Formula & Space group & Case & experimental value & Method & Result \\
\hline
LaSn2TaO6 & C2/m, #12 & - & - & MACE-MPA-0 (machine-learned potential) & softest optical mode frequency at q = 0 (negative if unstable) -78.38 cm^-1 \\
copper aluminum ditelluride (CuAlTe2) & I-42d, #122 & - & - & DFT (PBEsol) & softest optical mode frequency at q = 0 (negative if unstable) 54.09 cm^-1 \\
titanium dioxide (TiO2) & P42/nmc, #137 & at the lattice parameters of ZrO2 & unstrained TiO2 (phase not stated): refractive index = 2.9 (at 488 nm, 298 K); unstrained TiO2 (rutile, P42/mnm): electronic permittivity = 7.37 (weighted mean over directions) & DFT (PBE) & softest optical mode frequency at q = 0 (negative if unstable) -177.5 cm^-1; average ε_∞ 8.889; direction-averaged n(0) 2.981 \\
TiSe2O6 & P21/c, #14 & (100) biaxial strain, ε = +1.5% & - & SevenNet-0 (machine-learned potential) & softest optical mode frequency at q = 0 (negative if unstable) 28.22 cm^-1 \\
TaNbW2S8 & Pm, #6 & - & - & PET-OMAD-S (machine-learned potential) & softest optical mode frequency at q = 0 (negative if unstable) 82.94 cm^-1 \\
TaW2MoC4 & Amm2, #38 & - & - & PET-OMat-S (machine-learned potential) & softest optical mode frequency at q = 0 (negative if unstable) 150.3 cm^-1 \\
wurtzite SiGe & P63mc, #186 & - & - & revPBE & softest optical mode frequency at q = 0 (negative if unstable) 72.60 cm^-1 \\
Hg4CdSeTe4 & I-4, #82 & - & - & SevenNet-l3i5 (machine-learned potential) & softest optical mode frequency at q = 0 (negative if unstable) 19.38 cm^-1 \\
PbSnSSe & Pmm2, #25 & - & - & DFT (r2SCAN) & softest optical mode frequency at q = 0 (negative if unstable) -36.72 cm^-1 \\
As2SeTe2 & R3m, #160 & - & - & PET-OMat-S+D3(BJ) (machine-learned potential) & softest optical mode frequency at q = 0 (negative if unstable) 33.69 cm^-1 \\
lutetium scandate (LuScO3) & R3m, #160 & +3% strain along the [0001] axis, no transverse cell relaxation & - & PET-OMat-S (machine-learned potential) & softest optical mode frequency at q = 0 (negative if unstable) 109.4 cm^-1 \\
LaScAl2O6 & P-3m1, #164 & - & - & SevenNet-0 (machine-learned potential) & softest optical mode frequency at q = 0 (negative if unstable) 107.2 cm^-1 \\
lead(II) oxide (PbO) & - & 2D form, uniaxially strained by +0.5% along a shortest lattice vector & - & DFT (PBEsol) & softest optical mode frequency at q = 0 (negative if unstable) 54.27 cm^-1 \\
InGaZnO4 & R3m & - & - & CHGNet 0.3.0 (machine-learned potential) & softest optical mode frequency at q = 0 (negative if unstable) 80.41 cm^-1 \\
LiSn2As2 & R-3m & - & - & DFT (LDA) & softest optical mode frequency at q = 0 (negative if unstable) 48.12 cm^-1 \\
InGaSb2 & Cm, #8 & - & - & PET-OMAD-S (machine-learned potential) & softest optical mode frequency at q = 0 (negative if unstable) 32.58 cm^-1 \\
tetragonal rutile tin dioxide & - & -3% [001] uniaxial strain & - & DFT (PBE) & softest optical mode frequency at q = 0 (negative if unstable) 104.7 cm^-1 \\
SnSi7 & Pmm2, #25 & at the lattice parameters of GeSi7 & - & DFT (PBE) & softest optical mode frequency at q = 0 (negative if unstable) 66.18 cm^-1 \\
LiInO2 & R-3m & -0.75% uniaxial strain along [0001] & - & PET-OMAD-S (machine-learned potential) & softest optical mode frequency at q = 0 (negative if unstable) 136.3 cm^-1 \\
Bi2ScIn3N6 & C2, #5 & - & - & PET-MAD-S 1.6 (machine-learned potential) & softest optical mode frequency at q = 0 (negative if unstable) -111.8 cm^-1 \\
rutile hafnium oxide & - & (001) biaxial strain, ε = +2% & unstrained HfO2 (phase not stated): electronic permittivity = 4 (from refractive index squared) & DFT (PBE) & softest optical mode frequency at q = 0 (negative if unstable) 94.34 cm^-1; average ε_∞ 4.622 \\
B2AsSb & P3m1, #156 & (0001) biaxial strain, ε = -0.8% & - & DFT (PBEsol) & softest optical mode frequency at q = 0 (negative if unstable) 104.8 cm^-1 \\
SnF2Br2 & Cmmm, #65 & - & - & r2SCAN+D3(BJ) & softest optical mode frequency at q = 0 (negative if unstable) 58.25 cm^-1 \\
In4Ga4SSe7 & Pm, #6 & - & - & PET-MAD-S 1.6+D3(BJ) (machine-learned potential) & softest optical mode frequency at q = 0 (negative if unstable) 19.28 cm^-1 \\
SiSSe & P3m1 & - & - & r2SCAN+D3(BJ)-ATM & softest optical mode frequency at q = 0 (negative if unstable) 181.8 cm^-1; average ε_∞ 7.154; direction-averaged n(0) 2.675 \\
indium(I) iodide (InI) & - & 2D form & - & DFT (LDA) & softest optical mode frequency at q = 0 (negative if unstable) 27.62 cm^-1 \\
Ir4SiGe3 & R3 & - & - & DFT (r2SCAN) & softest optical mode frequency at q = 0 (negative if unstable) 88.54 cm^-1 \\
B2NAs & P-6m2, #187 & - & - & DFT (LDA) & softest optical mode frequency at q = 0 (negative if unstable) -260.5 cm^-1 \\
tetragonal PbTiO3 & P4mm & -0.8% uniaxial strain along [110] & - & DFT (r2SCAN) & softest optical mode frequency at q = 0 (negative if unstable) 97.82 cm^-1 \\
WNb3 & P4/mmm, #123 & (100) biaxial strain, ε = +1.6% & - & DFT (PBEsol) & softest optical mode frequency at q = 0 (negative if unstable) 142.6 cm^-1 \\
L12 TaIr3 & Pm-3m & - & - & PET-MAD-S 1.6 (machine-learned potential) & softest optical mode frequency at q = 0 (negative if unstable) 134.4 cm^-1 \\
CuZn2ScSe4 & I-42m, #121 & - & - & PET-OMat-S (machine-learned potential) & softest optical mode frequency at q = 0 (negative if unstable) 61.88 cm^-1 \\